crystal	case	theory	remark	result
vapor-phase conversion of TaF₅ and AlCl₃ into TaClF₄ and AlCl₂F by exchange of ligands	-	r²SCAN-D4//ωB97X-D3(BJ)	not checked against measurements	enthalpy of reaction at 298 K 6.7 kJ/mol
amorphous oxide of Ga and Zn in the atomic ratio 5:1	O atom (bonded to 3 Ga and 1 Zn; 2.99 Å from the defect) at interstitial H (charge -1; as a hydroxyl; nearest metals Ga at 2.4 Å, Ga at 2.4 Å, Zn at 2.9 Å, Ga at 2.9 Å and Ga at 3.3 Å)	HSE06 on r²SCAN geometries	such values missed their lab check; a learned potential made the glass; metals trap two of the electrons, and in HSE06 such forms are almost never as stable as charge +1	¹⁷O NMR quadrupolar coupling parameter C_Q 2.80 MHz
hydroxylated α-Al₂O₃(0001) surface with 15.3 bridging OH groups per nm²	Cl atom (in Cl2HHfO; bonded to Hf; accepting an H bond from O; Cl-Hf 2.46 Å) of the adsorbed product of the step O-HfCl3* + H2O → O-HfCl2(OH)* + HCl (earlier: HfCl4 binds at O-H and loses Cl as HCl), surface coverage 0.73 nm⁻²	HSE06 ΔSCF on r²SCAN+rVV10 geometries	its lab check passed, but had no case like this; the product may have lower forms	Cl 2p3/2 core ionization energy (relative to the vacuum level of the surface with no adsorbate, calibrated using one experimental peak) 202.55 eV
amorphous InGaZnO₄ bearing 6.9 OH groups per square nanometer	F atom (bonded to C; one of 2 alike) of intact adsorbed CF2, surface coverage 0.86 nm⁻²	PBEsol ΔSCF on r²SCAN+rVV10 geometries	not checked against measurements; one small patch, and a learned potential made the glass; the surface is metastable, as it has a lower form; a bond of the surface opens	F 1s binding energy minus that of F bonded to C in gaseous CF₂ -4.23 eV